Calculated properties

Q: What does LAK on r2SCAN geometries give for an O atom (bonded to 3 Ga; 3.78 Å from the defect) at interstitial H (charge -1; as H on metal; nearest metals In at 2.1 Å, In at 2.1 Å, Zn at 2.7 Å, Ga at 2.7 Å and In at 2.7 Å) in amorphous-phase InGaZnO4 (remark: such values missed their lab check; a learned potential made the glass; usually not the lowest form at this charge)?
A: The ¹⁷O C_Q is 4.97 MHz.